Relaxed structures from a DFT study of the reaction SiH3N(CH3)2* → SiH2N(CH3)2* + H* on Si-terminated IrSi(011) (axes b < a < c) precovered with 2.5 CH2CHCH2 per nm²

They can include metastable forms and reference structures, such as a clean host or a free molecule. Learned potentials proposed many of the starting structures, and made any amorphous part.

A slab (C12H20Ir48Si48), relaxed in rev-vdW-DF2 with the first 48 atoms held:
128
Lattice="13.176 0 0 -5.5698 11.9409 0 0 0 25" pbc="T T F"
Si 6.923 2.416 6
Si -0.296 2.818 6
Si 2.237 5.401 6
Si 8.194 5.803 6
Si -2.449 8.386 6
Si 3.507 8.788 6
Si 6.04 11.371 6
Si -1.179 11.774 6
Ir 0.398 0.6 6.788
Ir 4.62 2.107 6.788
Ir 8.888 3.585 6.788
Ir -0.066 5.092 6.788
Ir 4.201 6.571 6.788
Ir 8.423 8.078 6.788
Ir -0.485 9.556 6.788
Ir 3.737 11.063 6.788
Ir 6.696 0.194 7.05
Ir 10.963 1.672 7.05
Ir 2.009 3.179 7.05
Ir 6.277 4.657 7.05
Ir -2.677 6.164 7.05
Ir 1.59 7.643 7.05
Ir 5.812 9.15 7.05
Ir -3.096 10.628 7.05
Si 2.703 0.961 7.837
Si 8.66 1.364 7.837
Si 11.193 3.947 7.837
Si 3.973 4.349 7.837
Si 6.506 6.932 7.837
Si -0.713 7.334 7.837
Si 1.82 9.917 7.837
Si 7.777 10.319 7.837
Si 12.434 0.724 8.916
Si 5.215 1.126 8.916
Si 7.747 3.709 8.916
Si 0.528 4.111 8.916
Si 3.061 6.694 8.916
Si 9.018 7.096 8.916
Si -1.625 9.68 8.916
Si 4.331 10.082 8.916
Ir 10.131 0.415 9.704
Ir 1.222 1.894 9.704
Ir 5.444 3.401 9.704
Ir 9.712 4.879 9.704
Ir 0.758 6.386 9.704
Ir 5.025 7.864 9.704
Ir -3.929 9.371 9.704
Ir 0.339 10.849 9.704
Ir 7.512 1.498 9.929
Ir -1.378 2.957 9.887
Ir 2.82 4.476 9.89
Ir 7.118 5.961 9.938
Ir -1.86 7.462 9.926
Ir 2.441 8.93 9.884
Ir -2.253 11.921 9.884
Ir 6.62 10.444 9.97
Si 3.509 2.263 10.689
Si 9.527 2.638 10.681
Si -1.193 5.252 10.707
Si 4.828 5.624 10.693
Si 7.27 8.259 10.732
Si 0.168 8.601 10.674
Si 2.608 11.225 10.711
Si -4.538 11.596 10.687
Si 0.039 2.018 11.87
Si 6.028 2.437 11.884
Si 8.602 5.037 11.893
Si 1.36 5.401 11.902
Si 3.963 8.039 11.909
Si -3.295 8.393 11.851
Si -0.767 10.989 11.894
Si 5.17 11.371 11.899
Ir 10.906 1.752 12.505
Ir 2.085 3.165 12.476
Ir 1.587 7.724 12.487
Ir -3.097 10.719 12.474
Ir 6.768 0.227 12.588
Ir 8.317 2.772 12.646
Ir 6.281 4.732 12.56
Ir -2.597 6.198 12.589
Ir -1.033 8.724 12.641
Ir 4.117 1.252 12.702
Ir -0.571 4.225 12.68
Ir 3.636 5.757 12.667
Ir 7.924 7.258 12.694
Ir 3.222 10.214 12.696
Ir 7.452 11.706 12.696
Ir 5.87 9.217 12.857
Si 1.803 0.943 13.391
Si 4.289 3.548 13.536
Si -0.284 6.515 13.549
Si 9.055 0.557 13.567
Si 10.314 3.89 13.566
Si 5.597 6.891 13.569
Si 8.303 9.482 13.585
Si 0.935 9.85 13.554
C 6.797 0.16 14.824
C 6.203 4.706 14.814
C -2.53 6.149 14.825
H 6.043 0.909 15.093
H 7.193 4.315 15.079
H 9.923 6.928 15.102
C 5.551 9.547 15.061
H 4.611 10.101 15.13
C 5.078 3.759 15.241
C 6.74 10.303 15.239
H 6.675 11.398 15.181
C 8.205 0.58 15.278
C 10.187 4.751 15.258
C 6.005 6.155 15.279
C -1.104 6.525 15.268
C 0.797 10.692 15.251
C 8.056 9.698 15.498
H 5.467 2.796 15.605
H 9.141 4.758 15.604
H 6.951 6.591 15.647
H 5.516 8.586 15.584
H -0.256 10.673 15.577
H 8.214 1.608 15.679
H -1.064 7.539 15.698
H -4.377 10.388 15.913
H 4.415 4.181 16.012
H -0.674 5.814 15.99
H 8.021 8.742 16.035
H 1.422 10.258 16.047
H 3.064 11.848 16.039
H 10.809 4.307 16.052
H 5.241 6.25 16.067
